{"compound": "α-quartz silicon(IV) oxide", "space_group": "P3221", "system": "Li_i-C_O complex, total spin moment of 1 μB in the +2 charge state and 2 μB in the +1 charge state, with a metastable structure in the +1 charge state", "method": "HISS", "remark": "one charge is never the lowest (negative U); the pair isn't bound at some charges; other motions may carry the capture; one vibration describes it poorly; from an extrapolated curve; such barriers missed their lab check, and real ones can be far lower", "ΔEb for h⁺ capture (Marcus), initial charge state +1 [eV]": 0.19}
{"compound": "a single Pt adatom at a B step (with a triangular microfacet) of Zr(0001)", "method": "PBEsol", "energy at the lower step edge relative to the terrace [eV]": -0.358}
{"compound": "hydroxylated β-Ga2O3(010) with a terminal-OH coverage of 5.8 per nm² and a bridging-OH coverage of 5.8 per nm²", "system": "reaction O-GaMe2* + OH → O-GaMe(OH)* + Me (ligand's substitution by a radical; following O-H* + GaMe3 → O-GaMe2* + CH4; the grafted Ga is bonded to one O and one OH of the surface), surface cell area 1.37 nm²", "method": "r²SCAN+rVV10", "remark": "not checked against measurements; an electron probably moves on adsorption; the surface has already gained unpaired spins", "reactant adsorption energy (negative if bound) [eV]": -1.96}
{"compound": "gaseous Mg(iPr-amd)", "system": "name: (N,N'-diisopropylacetamidinato)magnesium", "method": "binary-encounter-Bethe (BEB) theory on G0W0 levels//ωB97X-D3(BJ)", "remark": "not checked against measurements", "electron energy at the ionization cross section maximum [eV]": 69}
{"compound": "CdMg3Te4", "space_group": "P-43m", "system": "point defect Au_Cd, alloy with ordered site occupancies", "method": "r²SCAN+rVV10", "number of unpaired electrons per defect of charge 0": 1, "number of unpaired electrons per defect of charge -1": 0.0}
{"compound": "added yttrium atom in amorphous silicon oxycarbide with 9% C and no H", "system": "EF halfway between the valence and conduction band edges", "method": "PBEsol on r²SCAN geometries", "remark": "not checked against measurements; the glass is a bond-switching model", "ground-state charge state [e]": 1}
{"compound": "Zn(C2H5)2 adsorbed on the clean (110) surface of GaP", "system": "not dissociated, surface concentration 0.80E14 cm-2", "method": "r²SCAN+rVV10", "remark": "at best metastable, as a reacted form is lower in r2SCAN+rVV10", "E_def,surf [eV]": 0.49, "E_def(adsorbate) [eV]": 1.33, "adsorbate-surface interaction energy E_int at the adsorbed geometry [eV]": -2.98, "non-local dispersion part of the adsorption energy [eV]": -0.48}
{"compound": "reactant complex of the gas-phase ligand exchange Mo(CH2CHCH2)Cp(CO)2 + AlH(CH3)2 → MoHCp(CO)2 + Al(CH2CHCH2)(CH3)2", "system": "singlet spin state", "method": "r²SCAN-D4//ωB97X-D3(BJ)", "remark": "not checked against measurements", "H_rel (298 K, separated reactants as zero) [kJ mol⁻¹]": -56.2}
{"compound": "amorphous HfO2 on an amorphous Al2O3 substrate", "system": "O atom (bonded to 1 H at 1.01 Å, 1 Al at 1.84 Å and 1 Hf at 2.09 Å; bonded to the added H; 0.4 Å into the amorphous HfO2 from the interface) at interstitial H (charge +1; 0.6 Å into the amorphous HfO2 from the interface) in a stack", "method": "HSE06 ΔSCF", "remark": "atoms' shifts narrowly missed their lab check; one small model of the interface; includes a wider rearrangement of the stack", "O 1s core-level shift relative to the same atom in the defect-free structure [eV]": 1.96}
{"compound": "β-phase Si3N4 (0001) surface with areal densities of 6.0 NH2/nm² and 6.0 NH/nm²", "system": "band of the antisymmetric Si-N stretch of NH bonded to two Si (the lower in wavenumber of 2 such; one mode per cell) at the reacting site after the step N-H* + Si(nPr)Cl3 → N-Si(nPr)Cl2* + HCl, 1.5 nm² supercell", "method": "PBEsol", "remark": "not checked against measurements; the product may have lower forms; less sure, as it couples to atoms that were held", "surface-normal component of the infrared intensity per cell [km/mol]": 0.0}
{"compound": "pristine Ir(111)", "system": "band of the wag of CH2 bonded to C and Ir (mixed with the rock of CH3 bonded to C; one mode per cell) at the reacting site before the step ZnEt* → Zn* + Et* (earlier: ZnEt2 dissociates at its bond to Et), 1.0 nm² supercell", "method": "r²SCAN+rVV10", "remark": "noisy force constants", "relative contribution of the named vibration to the band [%]": 61}
{"compound": "otherwise clean GaN(10-10), with one Mg atom in the nearest like top site that isn't bonded to the site", "system": "reaction CH3* + H* → CH4(g) (recombinative desorption) at two bonded surface atoms (Ga-CH3 and N-H), 1.32 nm² cell", "method": "transition-state theory on rev-vdW-DF2//r²SCAN+rVV10", "remark": "r2SCAN+rVV10 missed its lab check on barriers", "lg(k/s⁻¹) at 700 °C": 2.2, "lg(k/s⁻¹) at 900 °C": 4.1, "lg(k/s⁻¹) at 1100 °C": 5.5}
{"compound": "reaction Al(CH3)3* → Al(CH3)2* + CH3* on Al/Co-terminated CoAl(110) precovered with 3.3 PF3 per nm²", "system": "0.91 nm² surface supercell", "method": "r²SCAN+rVV10//rev-vdW-DF2", "remark": "this method puts whole depositions too far uphill; it may split as it lands; an adsorbed state may be short-lived; the slab's lower magnetic state isn't used", "reaction energy at infinite separation of the adsorbed species [eV]": -1.04}
{"compound": "non-crystalline Ga-Zn oxide of metal composition Ga:Zn = 1:5", "system": "H atom (of a hydroxyl; nearest O at 0.971 and 2.36 Å; its O has Ga at 1.91 Å (which has 4 O), Zn at 2.08 Å (4 O), Zn at 2.18 Å (5 O)) at interstitial H (charge -1; as a hydroxyl; nearest metals Ga at 2.4 Å, Zn at 2.6 Å, Zn at 2.7 Å, Zn at 2.8 Å and Zn at 2.8 Å)", "method": "LAK on r²SCAN geometries", "remark": "such values missed their lab check, which had only other elements; a learned potential made the glass; metals trap two of the electrons, and in HSE06 such forms are almost never as stable as charge +1; includes a lasting rearrangement of the glass", "C_Q(²H) [MHz]": 0.283, "ηQ": 0.07}
{"compound": "non-crystalline In-Ga oxide of metal composition In:Ga = 1:2", "system": "O atom (bonded to 3 Ga; to 1 In and 2 Ga without the defect; 2.97 Å from the defect) at an O vacancy holding one H (charge +1; as H on metal; the missing O was bonded to 3 Ga; nearest metals Ga at 1.7 Å, Ga at 1.9 Å, Ga at 2.2 Å, In at 3.2 Å and Ga at 3.7 Å)", "method": "r2SCAN", "remark": "not checked against measurements; a learned potential made the glass; includes a lasting rearrangement of the glass; without the cell's charged background, about 0.2 eV higher per unit of positive charge; with the core hole its sign may differ", "initial-state oxygen 1s core-electron binding energy minus its mean value in the film without defects [eV]": 0.30, "O 1s binding energy shift without final-state effects, relative to the same atom in the absence of the defect [eV]": 0.28}
{"compound": "Ni3Al", "space_group": "Pm-3m", "system": "I trapped at a vacancy of Al, I next to 12 Ni", "method": "r²SCAN+rVV10 on rescaled r²SCAN geometries", "remark": "not checked against measurements; run without spin, though r2SCAN would give the crystal moments; the lowest interstitial has a host atom off its site, which may take a high barrier to reach; in the undisturbed crystal it would dissolve less, bind to vacancies much more strongly and perhaps move faster; the small cell strains the interstitial, raising its energy", "binding energy Eb between the vacancy and the I interstitial (zero-point vibrations omitted, positive if binding is favourable) [eV]": 6.71, "vacancy trap binding energy for the iodine interstitial (attraction positive, r2SCAN ZPVE included) [eV]": 6.72}
{"compound": "Ru(0001), with a full layer of H in fcc hollows", "system": "C atom (in C16H41HfN4, which has no bond to the surface; bonded to 3 H and C; one of 8 alike) of reacted Hf(NEt2)4 (turned into C16H41HfN4 (with H from the slab, with no bond to the surface)), coverage 0.63 per nm²", "method": "r²SCAN ΔSCF on r²SCAN+rVV10 geometries", "remark": "not checked against measurements; other products may be lower", "initial-state part of the C 1s shift (relative to C bonded to 3 H and C in gaseous Hf(NEt2)4, after adding the adsorbate-free surface's work function) [eV]": 1.57}
{"compound": "non-crystalline In-Ga oxide of metal composition In:Ga = 1:5", "system": "Ga atom (neighbours O at 1.79, 1.80, 1.85 and 1.95 Å; nearest metal Ga at 2.73 Å; 2.97 Å from the defect) at interstitial H (charge +1; as a hydroxyl; nearest metals Ga at 2.4 Å, In at 2.6 Å, Ga at 2.7 Å, Ga at 2.9 Å and Ga at 3.0 Å)", "method": "LAK ΔSCF on r²SCAN geometries", "remark": "not checked against measurements; a learned potential made the glass; without the cell's charged background, about 0.2 eV higher per unit of positive charge", "Ga 2p core-level binding energy shift relative to the Ga average in the defect-free film [eV]": 0.00}
{"compound": "the reaction Pt(Cp)* + O* → Pt* + cyclo[CH(O)CHCHCHCH]* on Pt(111)", "method": "harmonic transition-state theory on r²SCAN+rVV10//rev-vdW-DF2", "remark": "the same calculation in rev-vdW-DF2 missed its lab check on barriers; the saddle is only one stage's, and another may be higher; a much lower path may exist; DFT didn't follow the whole path", "log10(kf/s⁻¹) at 200 °C, per site at unit coverages": -4.6, "log10(kf/s⁻¹) at 300 °C, per site at unit coverages": -1.8, "log10(kf/s⁻¹) at 400 °C, per site at unit coverages": 0.2, "log10 of the backward rate constant in site⁻¹ s⁻¹ at 300 °C and unit coverages": 1.6}
{"compound": "Zr adatom on free-standing O-doped 1H-MoTe2 monolayer (one upper-face Te replaced by O)", "method": "RPBE on r²SCAN+rVV10 geometries", "remark": "the same calculation in r2SCAN+rVV10 missed its lab check; at its deepest site the atom has taken the place of one Mo, which it pushed off", "E_bind at the most favourable binding site, free-atom reference, positive when bound [eV]": 5.46, "energy relative to an adatom on the pristine sheet at its deepest site [eV]": -3.69}
{"compound": "non-crystalline In-Zn oxide of metal composition In:Zn = 1:3", "system": "In atom (with a share of the trapped electrons; neighbours O at 2.13, 2.16 and 2.18 Å; nearest metal Zn at 2.53 Å; 2.2 Å from the defect) at an O vacancy holding one H (charge -1; as H on metal; the missing O was bonded to 2 In and 2 Zn; nearest metals Zn at 2.1 Å, In at 2.2 Å, In at 2.3 Å, Zn at 2.8 Å and Zn at 3.0 Å)", "method": "LAK ΔSCF on r²SCAN geometries", "remark": "not checked against measurements; a learned potential made the glass; it may ionize in a larger cell; metals trap two of the electrons, and in HSE06 such forms are almost never as stable as charge +1; without the cell's charged background, about 0.2 eV higher per unit of positive charge", "In 3d core-level binding energy shift relative to the In average in the defect-free film [eV]": -0.44}
{"compound": "added nickel atom in amorphous silicon oxycarbide with 9% C and no H", "system": "charge state -1, EF at midgap, averaged over the lowest-energy site of each cell", "method": "PBEsol on r²SCAN geometries", "remark": "not checked against measurements; the glass is a bond-switching model", "insertion energy relative to bulk Ni [eV]": 3.44, "solution energy relative to a free nickel atom [eV]": -2.02}
{"compound": "Si0.5Ge0.5(100), with OH on each dimer's Si and H on its Ge, on alternate sides of the row", "system": "recoil ejection of H from the surface, kick along the outward normal to the H atom, which has 1 H-Ge bond to the surface and lies 0.64 Å below the highest atom, 1.22 nm² cell at 0 K", "method": "r²SCAN molecular dynamics", "remark": "not checked against measurements", "estimated asymptotic outward kinetic energy of H for an initial recoil energy of 3.315 eV [eV]": 0.09, "estimated asymptotic outward kinetic energy of H for an initial recoil energy of 4.716 eV [eV]": 1.52}
{"compound": "bare wurtzite ZnO(10-10)", "system": "Mo atom (in ClMoO2; bonded to 2 O and Cl, and to 2 O of the surface) of reacted MoO2Cl2 (split into ClMoO2 (on O and Zn) and Cl (on Zn)), coverage 0.75 per nm²", "method": "r²SCAN ΔSCF on r²SCAN+rVV10 geometries", "remark": "not checked against measurements; other products may be lower; less sure for a transition metal in a compound", "initial-state effect on the Mo 3d5/2 XPS shift from Mo bound to 2 O and 2 Cl in the free MoO2Cl2 molecule [eV]": -0.57}
{"compound": "first intermediate in the aqueous cleavage of the Si-O bond of SiF3-OGa(OH)2(H2O) (a cluster model of a silicate of Ga) by water", "system": "3 further explicit waters, in pure water, associative path; at this point: adduct", "method": "B3LYP-D4/C-PCM", "Si–O_LG distance (LG: leaving group) [Å]": 1.623}
{"compound": "non-crystalline Ga-Zn oxide of metal composition Ga:Zn = 1:1", "system": "O atom (bonded to 2 Ga and 1 Zn; 2.53 Å from the defect) at an O vacancy holding two H (charge 0; as two H on metals; the missing O was bonded to 2 Ga and 1 Zn; nearest metals Ga at 1.8 Å, Ga at 1.9 Å, Zn at 2.4 Å, Zn at 2.6 Å and Ga at 3.4 Å)", "method": "HSE06 on r²SCAN geometries", "remark": "such values missed their lab check; a learned potential made the glass; includes a lasting rearrangement of the glass", "¹⁷O quadrupole coupling constant (C_Q) [MHz]": 4.61}
{"compound": "TiN(001)/m-HfO2(010)/TiN(001) (+7.5 O/nm²)", "system": "O atom (bonded to 1 H at 0.99 Å, 1 Ti at 2.04 Å and 2 Hf at 2.25 to 2.51 Å; bonded to the added H; 2.2 Å into the monoclinic HfO2(010) from the electrode's outer plane) at interstitial H (2.1 Å into the monoclinic HfO2(010) from the electrode's outer plane) in a stack", "method": "r²SCAN ΔSCF", "remark": "atoms' shifts narrowly missed their lab check; one small model of the interface; the shift's zero is unsure by a few tenths of an eV", "O 1s core-level shift relative to the mean binding energy 3 to 5.5 Å from the metal in defect-free monoclinic HfO2(010) [eV]": 0.54}
{"compound": "the gas-phase protolysis Ta(CH3)3ClI + HI → Ta(CH3)3I2 + HCl", "method": "transition-state theory with Eckart tunneling on ωB97M-V//ωB97X-D3(BJ)", "remark": "this method missed its lab check on rates", "log10 of the high-pressure-limit rate constant (cm³ molecule⁻¹ s⁻¹) at 100 °C": -23.6, "log10 of the high-pressure-limit rate constant (cm³ molecule⁻¹ s⁻¹) at 200 °C": -21.5, "log10 of the high-pressure-limit rate constant (cm³ molecule⁻¹ s⁻¹) at 300 °C": -20.1, "log10 of the high-pressure-limit rate constant (cm³ molecule⁻¹ s⁻¹) at 400 °C": -19.1}
{"compound": "orthorhombic Pmc2₁ MgZnO2 with Zr at 2.6×10²¹ cm⁻³ on 12.5% of Mg sites", "system": "ordered alloy, neutral dopant supercell, cell not relaxed after doping (undoped r2SCAN lattice), m site, no spin-orbit", "method": "HSE06 on r²SCAN geometries", "remark": "not checked against measurements; the host is distorted throughout the cell; another form is close in energy, and other methods may prefer it", "theoretical first moment of the lowest in-gap impurity band above the VBM [eV]": 0.13, "theoretical EIB,bottom − EV for the lowest impurity band in the gap [eV]": 0.03, "theoretical EIB,top − E_VBM for the lowest in-gap impurity band [eV]": 0.21, "filling of the lowest impurity band in the gap [%]": 100, "Zr contribution to the lowest impurity band within the band gap [%]": 0.0, "weight on Zr neighbor sites of the lowest-lying impurity band in the gap [%]": 3}
{"compound": "initially bare In0.5Ga0.5As(110), after adsorbing 16.5 Cl per nm²", "system": "reaction HCl(g) → Cl(surface) + 1/2 H2(g), 1.46 nm² cell", "method": "RPBE//r²SCAN+rVV10", "remark": "r2SCAN+rVV10 missed its lab check on metals; a rebuilt layer, which a real surface needn't reach; the alloy is an ordered stand-in", "mean energy change of the reaction on going from zero to this coverage [eV]": -0.22}
{"compound": "monoclinic ZrO2", "space_group": "P21/c", "system": "Pd on Zr's site, net spin 1 μB at charge -3 and 0 μB at charge -4", "method": "DD-r²SCAN", "remark": "it has rearranged away from the named sites", "mass-weighted displacement ΔQ between charge states -3 and -4 [amu^½ Å]": 12.75, "largest single-atom relaxation between charge states -3 and -4 [Å]": 1.11}
{"compound": "near-interfacial C DB (three back bonds to Si) with added H in model 4 of a stack of SiO2 on {0001}-oriented 4H-SiC", "system": "0.9 Å deep in 4H-SiC, interface 2, C-face (000-1) 4H-SiC/SiO2", "method": "r2SCAN", "remark": "one site in one model; this method missed its lab check", "C–H separation at charge state 0 [Å]": 1.100, "harmonic C-H stretch frequency at charge 0 [1/cm]": 3001, "anharmonic ν̃(C–H) stretch, charge state 0 [1/cm]": 2882, "harmonic C-D bond-stretching wavenumber, charge state q = 0 [1/cm]": 2203, "anharmonic C–D stretching-mode wavenumber (q = 0) [1/cm]": 2139}